According to r²SCAN, H at an interstitial site (H_i) in As3 K1 Pd5 [Cmcm, No. 63] has a change in total magnetic moment of the cell on adding one H atom of 0.00 μ_B.

At the r²SCAN level, Al1 Ir1 Li2 [F-43m, No. 216] shows a volume of 13 A^3/atom.